First-principles data

LAK with a full core hole on r²SCAN geometries predicts that an O atom (neighbours Ga at 2.02 Å (which has 5 O), In at 2.08 Å (6 O), In at 2.14 Å (6 O), In at 2.64 Å (6 O)) in a-InGaO (In:Ga = 3:1) (defect-free, quenched sample 5, 1 eV broadening, energy scale calibrated to ZnO's measured peak) (remark: not checked against measurements; a learned potential made the glass) has a peak cross-section of the O K-edge absorption (1st of 2 peaks) of 0.90 Mb and a peak cross-section of the O K-edge absorption (2nd of 2 peaks) of 0.83 Mb.
LAK with a full core hole on r²SCAN geometries predicts that an O atom (neighbours In at 2.10 Å (which has 5 O), In at 2.16 Å (6 O), In at 2.23 Å (6 O), In at 2.38 Å (6 O)) in a-InZnO (In:Zn = 5:1) (defect-free, quenched sample 7, rearranged to a lower form, 1 eV broadening, energy scale calibrated to ZnO's measured peak) (remark: not checked against measurements; a learned potential made the glass) has a peak cross-section of the O K-edge absorption (1st of 3 peaks) of 0.93 Mb, a peak cross-section of the O K-edge absorption (2nd of 3 peaks) of 0.85 Mb and a peak cross-section of the O K-edge absorption (3rd of 3 peaks) of 0.51 Mb.
r²SCAN with half a core hole gives an O atom (neighbours Ga at 1.85 Å (which has 5 O), Ga at 1.94 Å (5 O), In at 2.14 Å (6 O)) in a-InGaO (In:Ga = 1:2) (defect-free, quenched sample 3, 1 eV broadening, energy scale calibrated to ZnO's measured peak) (remark: not checked against measurements; a learned potential made the glass) a peak cross-section of the O K-edge absorption (1st of 3 peaks) of 1.19 Mb, a peak cross-section of the O K-edge absorption (2nd of 3 peaks) of 0.88 Mb and a peak cross-section of the O K-edge absorption (3rd of 3 peaks) of 0.67 Mb.
r²SCAN with half a core hole predicts that an O atom (neighbours Ga at 1.88 Å (which has 5 O), Zn at 1.98 Å (4 O), In at 2.12 Å (6 O), Ga at 2.22 Å (5 O)) in amorphous In-Ga-Zn-O (In:Ga:Zn = 3:2:1) (defect-free, quenched sample 4, 1 eV broadening, energy scale calibrated to ZnO's measured peak) (remark: not checked against measurements; a learned potential made the glass) has a peak cross-section of the O K-edge absorption (1st of 3 peaks) of 1.18 Mb, a peak cross-section of the O K-edge absorption (2nd of 3 peaks) of 1.00 Mb and a peak cross-section of the O K-edge absorption (3rd of 3 peaks) of 0.65 Mb.
LAK with a full core hole on r²SCAN geometries gives an O atom (neighbours Ga at 1.83 Å (which has 4 O), Zn at 1.90 Å (3 O), Zn at 2.01 Å (4 O); 2.82 Å from the defect) at an O vacancy (charge 0; the missing O was bonded to 1 Ga and 3 Zn; nearest metals Zn at 1.5 Å, Ga at 1.7 Å, Zn at 2.0 Å, Zn at 3.1 Å and Zn at 3.2 Å) in amorphous Ga-Zn oxide (Ga:Zn = 1:2) (1 eV broadening, energy scale calibrated to ZnO's measured peak) (remark: not checked against measurements; a learned potential made the glass) a peak cross-section of the O K-edge absorption (1st of 5 peaks) of 0.92 Mb, a peak cross-section of the O K-edge absorption (2nd of 5 peaks) of 0.68 Mb, a peak cross-section of the O K-edge absorption (3rd of 5 peaks) of 0.60 Mb, a peak cross-section of the O K-edge absorption (4th of 5 peaks) of 0.45 Mb and a peak cross-section of the O K-edge absorption (5th of 5 peaks) of 0.44 Mb.
LAK with a full core hole on r²SCAN geometries gives an O atom (neighbours Ga at 1.92 Å (which has 5 O), In at 2.13 Å (6 O), In at 2.19 Å (6 O), Zn at 2.36 Å (5 O)) in amorphous In-Ga-Zn-O (In:Ga:Zn = 2:3:1) (defect-free, quenched sample 5, rearranged to a lower form, 1 eV broadening, energy scale calibrated to ZnO's measured peak) (remark: not checked against measurements; a learned potential made the glass) a peak cross-section of the O K-edge absorption (1st of 4 peaks) of 1.09 Mb, a peak cross-section of the O K-edge absorption (2nd of 4 peaks) of 0.59 Mb, a peak cross-section of the O K-edge absorption (3rd of 4 peaks) of 0.58 Mb and a peak cross-section of the O K-edge absorption (4th of 4 peaks) of 0.41 Mb.
r²SCAN with a full core hole gives an O atom (neighbours Ga at 1.89 Å (which has 5 O), Ga at 1.90 Å (4 O), Zn at 1.95 Å (4 O), Zn at 2.32 Å (5 O)) in amorphous In-Ga-Zn-O (In:Ga:Zn = 1:3:2) (defect-free, quenched sample 6, 1 eV broadening, energy scale calibrated to ZnO's measured peak) (remark: not checked against measurements; a learned potential made the glass) a peak cross-section of the O K-edge absorption (the only peak) of 1.21 Mb.
LAK with a full core hole on r²SCAN geometries gives an O atom (neighbours Ga at 1.84 Å (which has 4 O), Ga at 1.95 Å (3 O), Zn at 2.03 Å (4 O), Zn at 2.38 Å (5 O); 3.26 Å from the defect) at an O vacancy (charge 0; the missing O was bonded to 2 Ga and 1 Zn; nearest metals Ga at 1.5 Å, Ga at 1.5 Å, Zn at 2.3 Å, Ga at 2.9 Å and Ga at 3.3 Å) in a-GaZnO (Ga:Zn = 2:1) (1 eV broadening, energy scale calibrated to ZnO's measured peak) (remark: not checked against measurements; a learned potential made the glass) a peak cross-section of the O K-edge absorption (1st of 2 peaks) of 1.03 Mb and a peak cross-section of the O K-edge absorption (2nd of 2 peaks) of 0.82 Mb.
LAK with a full core hole on r²SCAN geometries gives an O atom (of a hydroxyl; neighbours Ga at 1.83 Å (which has 4 O), Ga at 1.94 Å (4 O); H at 1.006 Å; 1.01 Å from the defect) at interstitial H (charge +1; as a hydroxyl; nearest metals Ga at 2.3 Å, Ga at 2.4 Å, Ga at 2.4 Å, Ga at 2.5 Å and Ga at 2.9 Å) in Ga2O3 in the amorphous phase (1 eV broadening, energy scale calibrated to ZnO's measured peak) (remark: not checked against measurements; a learned potential made the glass) a peak cross-section of the O K-edge absorption (the only peak) of 1.78 Mb.
r²SCAN with half a core hole gives an O atom (neighbours Ga at 1.95 Å (which has 5 O), Zn at 1.96 Å (4 O), Zn at 2.00 Å (4 O), In at 2.10 Å (4 O)) in amorphous In-Ga-Zn-O (In:Ga:Zn = 2:1:2) (defect-free, quenched sample 7, 1 eV broadening, energy scale calibrated to ZnO's measured peak) (remark: not checked against measurements; a learned potential made the glass) a peak cross-section of the O K-edge absorption (the only peak) of 1.62 Mb.
LAK with a full core hole on r²SCAN geometries predicts that an O atom (neighbours Zn at 1.81 Å (which has 3 O), Zn at 1.85 Å (4 O), Zn at 1.94 Å (4 O)) in amorphous In-Ga-Zn oxide (In:Ga:Zn = 2:1:3) (defect-free, quenched sample 5, 1 eV broadening, energy scale calibrated to ZnO's measured peak) (remark: not checked against measurements; a learned potential made the glass) has a peak cross-section of the O K-edge absorption (1st of 3 peaks) of 0.86 Mb, a peak cross-section of the O K-edge absorption (2nd of 3 peaks) of 0.88 Mb and a peak cross-section of the O K-edge absorption (3rd of 3 peaks) of 0.61 Mb.
LAK with a full core hole on r²SCAN geometries gives an O atom (neighbours Ga at 1.89 Å (which has 4 O), In at 2.11 Å (5 O), In at 2.21 Å (6 O), In at 2.41 Å (6 O)) in a-InGaO (In:Ga = 2:1) (defect-free, quenched sample 3, 1 eV broadening, energy scale calibrated to ZnO's measured peak) (remark: not checked against measurements; a learned potential made the glass) a peak cross-section of the O K-edge absorption (1st of 3 peaks) of 1.09 Mb, a peak cross-section of the O K-edge absorption (2nd of 3 peaks) of 0.47 Mb and a peak cross-section of the O K-edge absorption (3rd of 3 peaks) of 0.91 Mb.
r²SCAN with half a core hole predicts that an O atom (of a hydroxyl; neighbours Zn at 2.00 Å (which has 5 O), Zn at 2.00 Å (4 O), Zn at 2.02 Å (4 O); H at 1.022 Å; 1.02 Å from the defect) at interstitial H (charge +1; as a hydroxyl; nearest metals Zn at 2.4 Å, Zn at 2.4 Å, Zn at 2.4 Å, Zn at 2.5 Å and Zn at 2.5 Å) in a-InZnO (In:Zn = 1:5) (1 eV broadening, energy scale calibrated to ZnO's measured peak) (remark: not checked against measurements; a learned potential made the glass) has a peak cross-section of the O K-edge absorption (1st of 2 peaks) of 1.00 Mb and a peak cross-section of the O K-edge absorption (2nd of 2 peaks) of 1.70 Mb.
r²SCAN with a full core hole gives an O atom (neighbours Zn at 2.05 Å (which has 4 O), In at 2.14 Å (6 O), In at 2.15 Å (5 O), In at 2.18 Å (6 O)) in amorphous In-Ga-Zn-O (In:Ga:Zn = 2:2:1) (defect-free, quenched sample 8, 1 eV broadening, energy scale calibrated to ZnO's measured peak) (remark: not checked against measurements; a learned potential made the glass) a peak cross-section of the O K-edge absorption (1st of 2 peaks) of 0.87 Mb and a peak cross-section of the O K-edge absorption (2nd of 2 peaks) of 0.99 Mb.
r²SCAN with a full core hole gives an O atom (neighbours Ga at 1.86 Å (which has 4 O), Ga at 1.88 Å (4 O), Ga at 1.96 Å (3 O); 2.9 Å from the defect) at an O vacancy (charge 0; the missing O was bonded to 3 Ga; nearest metals Ga at 1.4 Å, Ga at 1.5 Å, Ga at 2.3 Å, Ga at 2.7 Å and Ga at 3.4 Å) in a-InGaO (In:Ga = 1:5) (1 eV broadening, energy scale calibrated to ZnO's measured peak) (remark: not checked against measurements; a learned potential made the glass; includes a lasting rearrangement of the glass) a peak cross-section of the O K-edge absorption (1st of 3 peaks) of 1.42 Mb, a peak cross-section of the O K-edge absorption (2nd of 3 peaks) of 1.08 Mb and a peak cross-section of the O K-edge absorption (3rd of 3 peaks) of 0.40 Mb.
LAK with a full core hole on r²SCAN geometries predicts that an O atom (neighbours Ga at 1.96 Å (which has 4 O), In at 2.19 Å (5 O), In at 2.21 Å (5 O), In at 2.25 Å (5 O); 2.71 Å from the defect) at an O vacancy (charge +2; the missing O was bonded to 2 In, 1 Ga and 1 Zn; nearest metals Ga at 2.1 Å, In at 2.2 Å, In at 2.7 Å, Zn at 2.9 Å and Ga at 3.1 Å) in reduced-density amorphous InGaZnO4 (ρ = 4.75 g cm⁻³) (1 eV broadening, energy scale calibrated to ZnO's measured peak) (remark: not checked against measurements; a learned potential made the glass; includes a lasting rearrangement of the glass) has a peak cross-section of the O K-edge absorption (1st of 3 peaks) of 1.43 Mb, a peak cross-section of the O K-edge absorption (2nd of 3 peaks) of 0.81 Mb and a peak cross-section of the O K-edge absorption (3rd of 3 peaks) of 0.52 Mb.